{"formula": "ordered Ta0.4Nb0.6", "sg": "I4/mmm", "case": "lattice fixed to that of Ta2Mo3", "xc": "PET-OMat-S (machine-learned potential)", "incompressibility [GPa]": 258}